Within RPBE, Ru substituting for Ni at the (110) twin boundary in MnP-type NiSi (one solute atom per 0.68 nm²) (remark: not checked against measurements) is found to have a segregation energy from a substitutional site in bulk NiSi (negative if bound) (most stable site) of -0.10 eV.